{"compound": "CaMgSn2O6", "space_group": "Imm2, orthorhombic", "method": "r²SCAN", "volume [Å³ per atom]": 11.9}
{"compound": "ordered GaTe0.5Se0.5", "space_group": "R3m, rhombohedral", "method": "rev-vdW-DF2", "bulk modulus [GPa]": 27}